First-principles data

optB88-vdW//rev-vdW-DF2 predicts that the reaction SiFI* → SiI* + F* on Si-terminated hexagonal MoSi2(10-11) (remark: not checked against measurements; the surface itself rearranges) has an energy change of the surface reaction, each species adsorbed on its own of -0.02 eV. optB88-vdW//rev-vdW-DF2 predicts that the reaction cyclo[C(CH2CH3)(O)CHCHCHCH]* + O* → cyclo[C(CH2CH3)(O)CCHCHCH]* + OH* on Ru(10-15) (remark: not checked against measurements) has an energy change of the surface reaction, each species adsorbed on its own of 0.34 eV. HSE06-D3(BJ)//r2SCAN+rVV10 with a CCSD(T) cluster correction gives the etch step (*O)3Si(CH3) + HF(g) → (*O)3SiF + CH4(g) (HF replacing CH3) on amorphous SiO2 with a surface Si-CH3 density of 4.1 nm⁻² (Si site, reactant r(Si-O) = 1.61, 1.64, 1.66 Å and r(Si-C) = 1.84 Å, rupture of the 1.84 Å bond, A_cell = 1.45 nm²) (remark: not checked against measurements; may include the release of crowding strain; one patch of a glass that a learned potential made; one site of one small amorphous model) an energy of the separated products relative to the separated reactants of -1.67 eV, a ΔE_rxn from isolated reactants to adsorbed products (before desorption) of -1.79 eV and an energy required to desorb the volatile reaction product of 0.12 eV. optB88-vdW//r2SCAN+rVV10 predicts that the reaction [C6H17N2Si]* + Mo(MeCp)(CO)2(NO) → [C6H17N2Si]Mo(MeCp)(CO)(NO)* + CO (Mo(MeCp)(CO)2(NO) = dicarbonyl(methylcyclopentadienyl)(nitrosyl)molybdenum) at a full inhibitor layer of bis(dimethylamino)dimethylsilane (bound by SiMe2(NMe2)2 → SiC6H17N2* + ½ H2; 2.0 per nm²) on clean molybdenum (110) surface (1.54 nm² periodic slab model) (remark: not checked against measurements) has a reaction energy to the adsorbed products, relative to the separated reactants of 0.83 eV.